First-principles data

We ran vdW-DF2 on monoclinic Rb2Te5(001) [C2/m, monoclinic] (slab thickness = 15.3 Å) (remark: doubtful: it includes the strain energy of another functional's geometry) and found that its surface energy γ is 0.21 J/m².
When orthorhombic NiGe(110) [Pnma, orthorhombic] (slab thickness = 8.7 Å) is calculated with r²SCAN (remark: doubtful: it includes the strain energy of another functional's geometry), the surface energy γ is 1.70 J/m².
When tetragonal MoCoNi2(100) [I4/mmm, tetragonal] (slab thickness = 7.0 Å) is calculated with PBEsol, the surface energy γ is 3.07 J/m².
When orthorhombic Ca2GaSi(010) [Amm2, orthorhombic] (slab thickness = 13.2 Å) is calculated with WC (remark: doubtful: it includes the strain energy of another functional's geometry), the surface energy γ is 1.04 J/m².
We ran SOGGA on the (100) surface of Mg2HgZn2Te5 [Imm2] (6.7 Å film) (remark: doubtful: it includes the strain energy of another functional's geometry) and found that its surface energy γ is 0.33 J/m².
We ran r²SCAN on cubic HfRhCoGa(110) [F-43m, cubic] (slab thickness = 6.5 Å) (remark: doubtful: it includes the strain energy of another functional's geometry) and found that its surface energy γ is 2.03 J/m².
We ran PBEsol on monoclinic PdNi4(100) [C2/m, monoclinic] (slab thickness = 7.2 Å) and found that its surface energy γ is 2.27 J/m².
We ran r²SCAN+SOC on orthorhombic Sc2Pt5Zn(100) [Pbam, orthorhombic] (slab thickness = 11.1 Å) (remark: doubtful: it includes the strain energy of another functional's geometry) and found that its surface energy γ is 2.11 J/m².
When tetragonal HfNbMn2(110) [P4/mmm, tetragonal] (slab thickness = 8.7 Å) is calculated with MACE-MPA-0 (machine-learned potential), the surface energy γ is 1.97 J/m².
When orthorhombic Y3Sn7(100) [Cmmm, orthorhombic] (slab thickness = 8.7 Å) is calculated with r²SCAN, the surface energy γ is 0.74 J/m².
We ran HSE06 on orthorhombic KTlCdSnTe4(010) [I222, orthorhombic] (slab thickness = 16.8 Å) and found that its surface energy γ is 0.13 J/m².
We ran HSEsol+SOC on tetragonal FrCdP(100) [P4/nmm, tetragonal] (slab thickness = 6.7 Å) (remark: doubtful: it includes the strain energy of another functional's geometry) and found that its surface energy γ is 0.44 J/m².
We ran HSE06 on monoclinic SrAsH(110) [P21/m, monoclinic] (slab thickness = 9.5 Å) and found that its surface energy γ is 0.32 J/m².
When rhombohedral Zn5SSe3Te(11-20) [R3m, rhombohedral] (slab thickness = 8.0 Å) is calculated with WC (remark: doubtful: it includes the strain energy of another functional's geometry), the surface energy γ is 0.33 J/m².
We ran HSE06 on hexagonal ZrCr6Ge6(10-11) [P6/mmm, hexagonal] (slab thickness = 11.5 Å) (remark: doubtful: it includes the strain energy of another functional's geometry) and found that its surface energy γ is 1.94 J/m².
We ran HISS on orthorhombic MgPtPd4(100) [Cmmm, orthorhombic] (slab thickness = 5.9 Å) (remark: doubtful: it includes the strain energy of another functional's geometry) and found that its surface energy γ is 1.55 J/m².
We ran r²SCAN+D3(BJ)-ATM on tetragonal Zr2O(001) [P42/mnm, tetragonal] (slab thickness = 4.9 Å) and found that its surface energy γ is 2.00 J/m².
We ran WC on monoclinic K2IrCl2Br4(110) [C2/m, monoclinic] (slab thickness = 11.5 Å) (remark: doubtful: it includes the strain energy of another functional's geometry) and found that its surface energy γ is 0.06 J/m².
When orthorhombic InTiF5(010) [Imm2, orthorhombic] (slab thickness = 8.9 Å) is calculated with PET-MAD-S 1.6 (machine-learned potential), the surface energy γ is 0.03 J/m².
We ran PET-OMat-S (machine-learned potential) on rhombohedral In4AlN3P2(11-20) [R3m, rhombohedral] (slab thickness = 7.3 Å) and found that its surface energy γ is 0.35 J/m².
We ran r²SCAN+SOC on tetragonal Ru4RhAl5(110) [P4/mmm, tetragonal] (slab thickness = 8.4 Å) (remark: doubtful: it includes the strain energy of another functional's geometry) and found that its surface energy γ is 2.40 J/m².
When hexagonal Sc6IrSb2(10-10) [P-62m, hexagonal] (slab thickness = 6.6 Å) is calculated with r²SCAN+SOC (remark: doubtful: it includes the strain energy of another functional's geometry), the surface energy γ is 1.05 J/m².
When cubic Au(11-20) [Fm-3m, cubic] (slab thickness = 10.3 Å) is calculated with PBEsol, the surface energy γ is 1.26 J/m². In the lab, Au (Fm-3m) shows a mean surface energy of 1.41 J/m² (near melting point).
When tetragonal Ta2RuPt(100) [I4/mmm, tetragonal] (slab thickness = 6.1 Å) is calculated with r²SCAN, the surface energy γ is 2.92 J/m².